Computed values

r2SCAN+rVV10 run on LiLuSe₂ (space group R3̄m) finished: density = 6.48 g/cm3, energy above the convex hull of competing phases = -69 meV atom⁻¹, cohesive energy = 4.81 eV per atom